| Crystal | Case | Method | Remark | Thermodynamic transition level ε(+2/+1) relative to the valence band maximum of amorphous Al2O3 [eV] |
|---|---|---|---|---|
| O vacancy with 2 added F atoms near the amorphous Al2O3/amorphous SiO2 interface | 1.7 Å into the a-SiO2 from interface 1 | HSE06 | one site in one model; includes a wider rearrangement of the stack; involves a charge at which the stack's own anions bond to each other; its depth differs with its charge; this method missed its lab check | 0.46 |